Computed values

## Ta5Rh (Cmmm), (010) face, 13.6 Å slab
r2SCAN+SOC results
remark: doubtful: it includes the strain energy of another functional's geometry
surface energy: 3.00 J/m²

## PtSbAs (P2_13), (001) face, 12.4 Å slab
rMS-RPBEl results
remark: doubtful: it includes the strain energy of another functional's geometry
surface energy: 0.90 J/m²

## TiCo8 (I4/mmm), (100) face, 11.2 Å slab
DFT (PBEsol) results
surface energy: 3.06 J/m²

## LaCuIn3 (I4mm), (100) surface, 9.0 Å film
DFT (PBEsol) results
surface energy: 1.01 J/m²

## Ir3Pt (I4/mmm), (100) surface, 3.8 Å film
DFT (r2SCAN) results
surface energy: 2.77 J/m²

## Ta3Te4 (P63/m), (0001) surface, 5.3 Å film
HISS results
remark: doubtful: it includes the strain energy of another functional's geometry
surface energy: 0.74 J/m²

## Ni4Cu3Zn (I4/mmm), (100) face, 4.0 Å slab
DFT (r2SCAN) results
surface energy: 1.86 J/m²

## Ta2NbW5 (I4/mmm), (100) surface, 4.5 Å film
DFT (r2SCAN) results
surface energy: 3.18 J/m²

## Cd2Hg3S3Se2 (Imm2), (010) face, 8.5 Å slab
PET-MAD-S 1.6 (machine-learned potential) results
surface energy: 0.28 J/m²

## Sr2Pd2Ag (P4/mbm), (100) face, 11.1 Å slab
hybrid DFT (HSE06) results
remark: doubtful: it includes the strain energy of another functional's geometry
surface energy: 0.67 J/m²

## PtPdTeSe3 (Pc), (010) face, 18.0 Å slab
HSE12s results
remark: doubtful: it includes the strain energy of another functional's geometry
surface energy: 0.87 J/m²

## Mn3Fe3Ni4 (P4/mmm), (110) face, 3.5 Å slab
DFT (PBEsol) results
surface energy: 2.71 J/m²

## Ba2P (Fd-3m), (001) surface, 13.1 Å film
hybrid DFT (HSE06) results
remark: doubtful: it includes the strain energy of another functional's geometry
surface energy: 0.31 J/m²

## Cu2CdGeS3Se (Cm), (010) face, 11.7 Å slab
hybrid DFT (HSE06) results
surface energy: 0.49 J/m²

## ordered Rb0.5Li0.5Br (Immm), (001) face, 7.7 Å slab
r2SCAN+rVV10 results
remark: doubtful: it includes the strain energy of another functional's geometry
surface energy: 0.30 J/m²

## HfRuGa (P-62m), (10-10) face, 6.1 Å slab
SevenNet-l3i5 (machine-learned potential) results
surface energy: 1.61 J/m²